LAK on r2SCAN geometries predicts that an O atom (bonded to 1 In and 2 Ga; 3.98 Å from the defect) at interstitial H (charge +1; as a hydroxyl; nearest metals In at 2.5 Å, Ga at 2.5 Å, Ga at 2.7 Å, Ga at 3.1 Å and Ga at 3.1 Å) in amorphous In-Ga oxide (In:Ga = 1:1) (remark: such values missed their lab check; a learned potential made the glass; includes a lasting rearrangement of the glass) has a quadrupole coupling C_Q of ¹⁷O of -5.52 MHz.
r2SCAN on r2SCAN+rVV10 geometries gives intact adsorbed OH on structurally distorted (100)-oriented cubic TaN with a bare surface (at a coverage of 0.65/nm²) (remark: the thin slab distorts; the surface is metastable, as it has a lower form) a work function with the adsorbate of 3.33 eV.
HSE06 ΔSCF on r2SCAN+rVV10 geometries gives a Si atom (bonded to 4 F, and to O of the surface) of intact adsorbed SiF4 on fluorinated (001) surface of monoclinic HfO2 with a bridging F coverage of 7.6 nm⁻² (at a coverage of 0.95/nm²) (remark: its lab check passed, but had no case like this; one of several forms of this termination; the surface is metastable, as it has a lower form; at best metastable, as a reacted form is lower) a core-level Si 2p3/2 binding energy (from the vacuum level of the adsorbate-free surface, calibrated to one measured line) of 109.93 eV.
DD-PBE0 on HSE06 geometries gives a platinum dopant on a gallium site in wurtzite GaN (charge state +1, S = 1, approximately Cs symmetry) (remark: the ground state is unsure) a net spin on all the Ga atoms of 0.08 electrons, a net spin on all the N atoms of 1.03 electrons and a net spin on all the Pt atoms of 0.90 electrons.
PBEsol on r2SCAN geometries predicts that Ir_i migration in niobium carbide (NbC) in Fm-3m, no. 225 (remark: not checked against measurements; the ideal crystal is unstable in this method) has a migration barrier (in all three dimensions) of 2.19 eV, a solution energy at the highest saddle (against bulk Ir) of 10.07 eV, an energy of the true interstitial above the lowest form, where it takes a host atom's site of 0.65 eV and a migration barrier as a true interstitial, never resting on a host atom's site of 1.54 eV.
r2SCAN-D4//rev-vdW-DF2 gives solid V(C11H21Si2)2 (C11H21Si2 has SMILES C[Si](C)(C)c1cc[c-]([Si](C)(C)C)c1) (2 formula units per primitive cell of the C2/c molecular crystal) (remark: the same calculation in rev-vdW-DF2 missed its lab check on differences between like compounds; melting and decomposition are ignored; this method overstates metal-organics' vapor pressures, on average over tenfold) a log10 of the vapor pressure in Pa (25 °C) of -1.2, a log10 of the vapor pressure in Pa (100 °C) of 2.7, a log10 of the vapor pressure in Pa (150 °C) of 4.5, a log10 of the vapor pressure in Pa (200 °C) of 6.0 and a sublimation temperature at a vapor pressure of 1 Torr of 360 K.
B2GP-PLYP-D3(BJ)//ωB97X-D3(BJ) gives gaseous Nb(tBu)Cl4 (name: (tert-butyl)tetrachloroniobium) (remark: not checked against measurements) a vertical ionization energy of 9.61 eV, an adiabatic ionization energy (the cation is in loosely held pieces) of 7.72 eV, a vertical electron affinity of 2.29 eV, an adiabatic electron affinity of 2.65 eV and an anion vertical detachment energy of 2.85 eV.
LAK on r2SCAN geometries predicts that a hydroxyl's H at interstitial H (charge -1; with two electrons trapped on metals) in gallium zinc oxide (amorphous, 5 Ga per 1 Zn) (remark: such values missed their lab check, which had only other elements; a learned potential made the glass; some sites may ionize in a larger cell; some sites aren't minima in HSE06; most sites include a lasting rearrangement of the glass) has a size of the quadrupole coupling C_Q of ²H (mean over 36 sites) of 0.246 MHz, a size of the quadrupole coupling C_Q of ²H (lowest of 36 sites) of 0.095 MHz, a size of the quadrupole coupling C_Q of ²H (highest of 36 sites) of 0.310 MHz, a scatter (1σ) of the size of the quadrupole coupling C_Q of ²H (over 36 sites) of 0.056 MHz, a size of the quadrupole coupling C_Q of ²H (mean over the 20 sites where its O is bonded to 2 Ga) of 0.250 MHz and a size of the quadrupole coupling C_Q of ²H (mean over the 6 sites where its O is bonded to 2 Ga and 1 Zn) of 0.208 MHz.
HSE06 predicts that a copper dopant on a gallium site in gallium aluminum antimonide (GaAlSb2) in P-4m2, no. 115 (atomically ordered alloy) (remark: this method missed its lab check) has a highest stable charge of 0.00 e and a lowest stable charge of -2 e.
r2SCAN with HSE06 band edges gives a sodium dopant on a gallium site in gallium aluminum phosphide (Ga3AlP4) in P-43m, no. 215 (ordered phase of the alloy, optimal growth conditions for incorporation, chemical potentials of -0.71 eV (Na) and -0.74 eV (Ga) relative to their elemental references) (remark: not converged with the cell's size; not checked against measurements) a formation energy with Fermi level at valence band top (charge +1) of 3.27 eV.
binary-encounter-Bethe (BEB) theory on G0W0 levels//ωB97X-D3(BJ) gives gaseous PBr2 (name: phosphorus dibromide) (remark: not checked against measurements) an electron energy at the peak of the ionization cross section of 59 eV.
optB88-vdW//rev-vdW-DF2 gives the reaction 2 NiCp2(g) + 3 Al(CH3)3(g) → Ni2Al3(s) + 69/14 CpH(g) + 61/14 CH4(g) (remark: this method missed its lab check, putting depositions too far uphill) an electronic reaction energy of -4.99 eV, a reaction free energy with each gas at 1 bar (200 °C) of -6.59 eV, a reaction free energy with each gas at 1 bar (300 °C) of -6.92 eV and a reaction free energy with each gas at 1 bar (400 °C) of -7.23 eV.
HSE06 gives hydrogen at an interstitial site adjacent to substitutional sulfur in diamond cubic Si in Fd-3m, no. 227 (charge 0, spin 1/2, about C3v symmetry, nucleus: Si with 1 S at 2.33 Å and 3 Si at 2.34 to 2.35 Å, with the most spin, mean of 3 alike) (remark: the cell is far too small for this state; the isotropic part lacks core polarization) a principal ²⁹Si hyperfine value (smallest in size) of -24.7 MHz, a principal ²⁹Si hyperfine value (middle in size) of -24.8 MHz and a principal ²⁹Si hyperfine value (largest in size) of -49.0 MHz.
r2SCAN+rVV10 predicts that a single Ni adatom on 1.5% biaxially tensile-strained Pt(111) (remark: not checked against measurements; the slab's magnetism may be an artefact) has a hopping diffusion barrier in the easiest direction of 0.245 eV.
RPBE//rev-vdW-DF2 gives the reaction SiI3OCH3* → SiI2OCH3* + I* on Si-terminated NbSi2(10-12) precovered with 11.7 O per nm² (1.53 nm² cell) (remark: the layer has a lower arrangement that the search missed; the surface itself rearranges; the layer rearranges into a higher form than its reference, and a lower one may exist; may include a further rebuilding of the surface; any barrier to entering the layer is left out) an energy of the transition state relative to the gas-phase reactant of 1.23 eV.
ωB97M-V/SMD//B3LYP-D4 gives H2SO4-induced splitting of Ga(OH)2(H2O)-OGa(OH)2(H2O) (Ga2O3 model cluster) at its Ga–O bond under aqueous conditions (microsolvated by 3 additional waters, etchant at 1 mol L⁻¹ with its components already associated, alternative to the lowest-energy path found, new group first adds to the metal) (remark: this method missed its lab check; the metal has fewer neighbors than in many solids, so may react far more easily than its film; the metal may hold too few waters; ωB97M-V's barriers on metals are below measured ones; forms with a further bridge, which can be much lower, were left out) a Gibbs energy barrier at 25 °C (largest rise from the reactants or any minimum reached first) of 62.2 kJ/mol.
r²SCAN predicts that yttrium impurity at the CSL Σ7 (21-30)[0001] symmetric tilt boundary in close-packed hexagonal ruthenium (areal solute density 1/0.61 nm⁻²) (remark: not checked against measurements; the host has moments that may be an artifact) has a free-surface segregation energy from a substitutional site in bulk Ru (negative if bound) (solute at its most stable site on either fracture surface) of -4.14 eV.
r2SCAN+rVV10//rev-vdW-DF2 gives CCHCHC(C)C* → CCHCHCC* + C* on O/Ir(211) (O precoverage = 3.7 nm⁻²) (supercell area of 1.09 nm²) (remark: the same calculation in rev-vdW-DF2 missed its lab check on clean surfaces' barriers; the layer rearranges into a higher form than its reference, and a lower one may exist) an activation barrier from the adsorbed reactant of 1.43 eV, a reverse activation barrier from the separately adsorbed products of 1.54 eV and an energy of the transition state less that on the clean surface, both relative to the gas of 1.52 eV.
LC-ωPBE-D3(BJ)/SMD//B3LYP-D4 gives the S(O)2(OH)(OOH) + GeH(SiH3)3 reaction yielding H2SO4 + GeH(SiH3)2(OSiH3) in water (solutes in molecular (undissociated) form, 1 M in pure water, implicit solvation only) (remark: checked against only a few measurements) a Gibbs energy of reaction at 25 °C of -429.3 kJ/mol.
ωB97M-V//ωB97X-D3(BJ) predicts that the exchange reaction Sn(CH3)4(g) + Si2H6(g) → SnH(CH3)3(g) + CH3SiH2SiH3(g) (remark: not checked against measurements) has a reaction enthalpy at 298 K of -14.8 kJ/mol, a Gibbs energy of reaction at 100 °C and 1 bar of -22.7 kJ/mol, a Gibbs energy of reaction at 200 °C and 1 bar of -25.0 kJ/mol, a Gibbs energy of reaction at 300 °C and 1 bar of -27.3 kJ/mol and a Gibbs energy of reaction at 400 °C and 1 bar of -29.5 kJ/mol.
HSE06 on r2SCAN geometries predicts that ZnSe (F-43m) with P on 6.25% of the Se sites (1.4×10²¹ cm⁻³) (periodic array of neutral dopants, at the undoped r2SCAN lattice, no spin-orbit coupling) (remark: not checked against measurements) has a dopant scattering potential for holes (rms matrix element times cell volume, between states 0.78 Å⁻¹ apart and 0.21 eV from the band edge) of 100 eV Å³.
PBEsol on HSE06 geometries gives a molybdenum dopant on a zirconium site in monoclinic ZrO2 in P2_1/c, no. 14 (charge 0, spin 1, about C1 symmetry, nucleus: O with 1 Mo at 2.16 Å and 3 Zr at 2.16 to 2.27 Å, 2.16 Å from the atom with the most spin) an isotropic ¹⁷O hyperfine coupling a of 0.75 MHz, an axial ¹⁷O hyperfine coupling b (A∥ = a + 2b) of 2.03 MHz, a quadrupole coupling eQVzz/h of ¹⁷O of -1.88 MHz and a net spin on the atom (in its Voronoi cell) of 0.054 electrons.
PBEsol on HSE06 geometries predicts that a gallium dopant on a germanium site in argutite (GeO2) (charge state 0, total spin 1/2, point group approx. Cs) has a net spin on all the Ga atoms of 0.00 electrons, a net spin on all the Ge atoms of -0.03 electrons and a net spin on all the O atoms of 1.04 electrons.
r²SCAN gives lithium at an interstitial site adjacent to a germanium dopant on a silicon site in quartz (SiO2) in P3_221, no. 154 (charge -1, atom: Li with 4 O at 1.74 to 2.18 Å, part of the defect) a Bader charge of Li (ground state) of 0.86 e.
a mean-field microkinetic model on optB88-vdW//rev-vdW-DF2 (worse than guessing on published processes) predicts that thermally activated ALD of Mo on molybdenum (110) with a MoO2(2,4-pentanedionate)2 half-cycle followed by the B2H6 half-cycle (doses: 10 Pa for 2 s then 100 Pa for 10 s, with 5 s purges, acac: acetylacetonate) (remark: this model missed its lab check; the model has no sink for the precursor's carbon, so any that stays limits growth; no growth of Mo, with solid B favoured; that may be false, as this functional puts deposition too far uphill) has a net Mo growth per cycle (200 °C) of 0.00 atoms/nm².
PBEsol (partly with r2SCAN force constants) + T-matrix and Boltzmann transport gives a cobalt dopant on an indium site in zinc indium gallium oxide (ZnInGaO4) in R3m, no. 160 (ordered model, q = +1, S = 1/2, without phonon-carrier scattering, n_def = 1×10²⁰ cm⁻³, T = 300 K, within the RTA) (remark: the same calculation in r2SCAN missed its lab check on dopants that give free carriers; the defect's scattering is probably a little low; leaves out scattering by the defect's spin or reorientation; the change in the bonds probably reaches beyond the atoms calculated; the real, disordered material conducts heat much less well; sensitive to a small gap between the defect's levels) a phonon frequency (below which 50% of the heat is carried) of 1.6 THz and a phonon mean free path (below which 50% of the heat is carried) of 200 nm.
r²SCAN predicts that I trapped at a vacancy of Si in RhSi in Pnma (remark: not checked against measurements; the lowest interstitial has a host atom off its site, which may take a high barrier to reach; the small cell strains the interstitial, raising its energy) has a log10 of the vacancies per host atom needed to trap half of the I (100 °C) of -71.4, a log10 of the vacancies per host atom needed to trap half of the I (400 °C) of -39.5 and a log10 of the vacancies per host atom needed to trap half of the I (800 °C) of -24.6.
r2SCAN ΔSCF predicts that a phosphorus dopant on a carbon site adjacent to a chlorine dopant on a carbon site in 4H-SiC (4H polytype, charge 0, on the C site with 4 Si at 1.88 to 1.90 Å and the C site with 4 Si at 1.89 Å, atom: Si with 2 C at 1.81 Å, 1 P at 2.10 Å and 2 Si at 2.42 to 2.43 Å, 2.1 Å from the defect) (remark: such values missed their lab check; the frozen core may make Si's shifts 10 to 20% too large) has a core-level Si 2p binding-energy shift (relative to the same site in the perfect crystal) of -1.24 eV, a core-level Si 2p binding-energy shift (relative to the mean over Si's sites in the perfect crystal) of -1.22 eV, an initial-state part of the Si 2p shift (relative to the same site in the perfect crystal) of -0.77 eV and a final-state (screening) part of the Si 2p shift (relative to the same site in the perfect crystal) of -0.47 eV.
r2SCAN-D4/SMD//B3LYP-D4 with no outer waters gives the aqueous conversion of [Cd(C4H5O6)(H2O)6]⁺ (capped trigonal prismatic, singlet, ligand bound by 1 carboxyl O, protonated at alcohol O ×2 and carboxyl O) to [Cd(C4H5O6)(H2O)5]⁺ (octahedral, singlet, ligand bound by 1 carboxyl O, protonated at alcohol O ×2 and carboxyl O) (balanced by liquid water; ligand, in any protonation state: L-tartrate) (remark: not checked against measurements) a standard Gibbs energy change at 25 °C of -14.9 kJ/mol.
r²SCAN predicts that an O atom (bonded to 3 Ga; 3.57 Å from the defect) at interstitial H (charge -1; as H on metal; nearest metals Ga at 1.7 Å, Zn at 1.8 Å, Ga at 2.8 Å, Ga at 3.0 Å and Ga at 3.1 Å) in amorphous In-Ga-Zn-O (In:Ga:Zn = 1:4:1) (remark: such values missed their lab check; a learned potential made the glass; usually not the lowest form at this charge) has a quadrupole coupling C_Q of ¹⁷O of 5.63 MHz and a field-gradient asymmetry η of 0.35.
HSE06+D3(BJ) gives an S vacancy near the a-HfO2/monolayer-MoS2 interface (z = 1.5 Å into the ML MoS2 from interface 1, site with 3 Mo nearest neighbours) (remark: one site in one model; a broken-symmetry spin state) a net spin moment (charge state -1) of 1 μB, a shortest distance across the vacancy, Mo-Mo (charge state -1) of 3.09 Å and a largest Hirshfeld spin of one atom, on Mo (charge state -1) of 0.64 μB.
PW6B95-D3(BJ)//ωB97X-D3(BJ) gives Ta(CH3)3Cl2 + CH3 → Ta(CH2)(CH3)2Cl2 + CH4 (abstraction, gas phase) (remark: the same calculation in ωB97M-V missed its lab check on transition metals' reaction enthalpies) a reaction enthalpy at 298 K of -38.0 kJ/mol.